First-principles data

Formula	Symmetry	System	Theory	Remark	Result
BaMg5As4	P-3m1	Ba on Mg's site, site 1b at 0 0 0.5, in the growth that favours it most	r²SCAN with HSE06 band edges	-	formation energy for EF in the middle of the band gap 0.94 eV
AsPSnZn	I212121	Zn vacancy	r²SCAN with HSE06 band edges	further charges may be stable	no. of unpaired electrons for defect charge +1 1; no. of unpaired electrons for defect charge 0 0.00; no. of unpaired electrons for defect charge -2 0.00
BaCa5Te6	C2/m	Li atom occupying a Ca lattice site, 2d position, fractional coordinates 0, 0.5, 0.5	HSE06 hybrid DFT	further charges may be stable	E(0/-1) - E_VBM 0.05 eV; E_CBM - E(0/-1) 2.21 eV
Pb0.25Mn0.75S	Fm-3m	random alloy	r²SCAN+rVV10	-	average Pb–S nearest-neighbor distance 2.89 Å; average Mn–S nearest-neighbor distance 2.65 Å
Ba2CoUO6	Fm-3m	(111) surface, ending in half a plane of Co over BaO3	r²SCAN+U	-	surface energy γ 0.90 J/m^2
Bi2O9Si3	P63/m	Si self-interstitial	r²SCAN with HSE06 band edges	-	E(-2/-3) - E_VBM 4.83 eV; E_CBM - E(-2/-3) 0.25 eV
Ga2O6Sr3	I4/mmm	Ga antisite on the Sr site, 2a site at (0, 0, 0)	r²SCAN with HSE06 band edges	-	E(+1/0) - E_VBM 2.83 eV; E_CBM - E(+1/0) 0.02 eV
Be2Ge2AsP3	C2	As vacancy	r²SCAN with HSE06 band edges	-	no. of unpaired electrons for defect charge +1 0.00; no. of unpaired electrons for defect charge 0 1; no. of unpaired electrons for defect charge -1 0.00